MnTa2NbS8 [#25] by r2SCAN+rVV10 → density 5.55 g/cm³, energy above competing phases 69 meV/atom, cohesive energy 5.35 eV/atom, states at Fermi level 0.42 per eV per atom
MnVO3 [#33] by r2SCAN+U → density 5.11 g/cm³
Rb6V11O28 [#6] by r2SCAN+U → density 3.72 g/cm³, energy above competing phases 29 meV/atom
FePdF6 [#123] by r2SCAN+U → density 3.79 g/cm³, energy above competing phases 72 meV/atom, states at Fermi level 0.15 per eV per atom
Nb4NiSi [#124] by DFT-r2SCAN → density 7.96 g/cm³, cohesive energy 6.24 eV/atom, states at Fermi level 0.86 per eV per atom
Mg2NiSn [F-43m] by DFT-r2SCAN → density 5.44 g/cm³, energy above competing phases 217 meV/atom, cohesive energy 2.86 eV/atom, states at Fermi level 0.33 per eV per atom
Y12Os2Cu2Ag3 [Immm] by DFT-r2SCAN → density 6.41 g/cm³, energy above competing phases 79 meV/atom, cohesive energy 4.49 eV/atom, states at Fermi level 0.97 per eV per atom
KLi2As [#59] by DFT-PBE → density 2.23 g/cm³, energy above competing phases -8 meV/atom, cohesive energy 2.36 eV/atom
NaScIn2F6 [#225] by DFT-r2SCAN → density 4.34 g/cm³, cohesive energy 4.52 eV/atom
Sc3MnC4 [#71], NM calculation by DFT-r2SCAN → density 4.44 g/cm³, cohesive energy 6.20 eV/atom, states at Fermi level 0.31 per eV per atom
MnScO4 [#141] by r2SCAN+U → density 3.94 g/cm³, energy above competing phases 208 meV/atom
SrBiO2Br [#65] by r2SCAN+rVV10 → density 6.45 g/cm³, energy above competing phases 23 meV/atom, cohesive energy 4.50 eV/atom
AgAuF8 [P-1] by r2SCAN+D4 → density 5.48 g/cm³, energy above competing phases 25 meV/atom
LaFeTh2N5 [#140] by DFT-r2SCAN → density 9.24 g/cm³, energy above competing phases 74 meV/atom, cohesive energy 6.27 eV/atom, states at Fermi level 0.21 per eV per atom
Bi2O2(SeO3) [#39] by DFT-r2SCAN → density 7.88 g/cm³, energy above competing phases 33 meV/atom, cohesive energy 3.81 eV/atom
MgSO3·5H2O [#1] by DFT-r2SCAN → density 1.86 g/cm³, energy above competing phases 32 meV/atom, cohesive energy 3.83 eV/atom
Cs2TeF6 [#164] by DFT-PBE → density 4.29 g/cm³, energy above competing phases -8 meV/atom, cohesive energy 3.68 eV/atom
MnMo2O4 [Fd-3m] by r2SCAN+U+rVV10 → density 5.92 g/cm³
Tl4TbTe5 [#166] by r2SCAN+rVV10 → density 8.05 g/cm³, states at Fermi level 0.409 per eV per atom
Cs2TiO3 [Cmcm] by DFT-r2SCAN → density 5.06 g/cm³, energy above competing phases 17 meV/atom, cohesive energy 5.03 eV/atom
NaAsF6 (sodium hexafluoroarsenate) [#225] by DFT-r2SCAN → density 2.74 g/cm³, energy above competing phases 10 meV/atom, cohesive energy 3.73 eV/atom
CsH3F4 [#161] by DFT-r2SCAN → density 2.97 g/cm³, energy above competing phases -8 meV/atom, cohesive energy 3.48 eV/atom
TlF (thallium fluoride) [#225] by DFT-r2SCAN → density 8.60 g/cm³, energy above competing phases 61 meV/atom, cohesive energy 3.30 eV/atom; vs experiment: TlF (Pbcm): density = 8.23 g/cm³ (277 K), cohesive energy = 582 kJ/mol (heats of formation)
FeAlSb2O8 [#10] by r2SCAN+U → density 5.90 g/cm³, energy above competing phases 10 meV/atom